Diffusion of interstitial S in Ta$_2$N in #162 (at rest S takes a site of N and pushes that atom out) was studied in PBEsol on rescaled r2SCAN geometries (remark: not checked against measurements; the lowest interstitial has a host atom off its site, which may take a high barrier to reach; in the undisturbed crystal it would dissolve less, bind to vacancies more strongly and perhaps move faster; reaching this path from the most stable site may cost more), where its 3D migration energy barrier E$_m$ without zero-point correction equals 3.23 eV and its E$_m$ for 3D diffusion (incl. r2SCAN ZPE) equals 3.21 eV.
Diffusion of interstitial Cl in Ni$_2$Si in #62 was studied in RPBE on rescaled r2SCAN geometries (remark: not checked against measurements; the small cell strains the interstitial, raising its energy; the small cell strains the saddle, raising its energy; an unconverged hop may be higher), where its 3D migration energy barrier E$_m$ without zero-point correction equals 0.71 eV and its E$_m$ for 3D diffusion (incl. r2SCAN ZPE) equals 0.71 eV.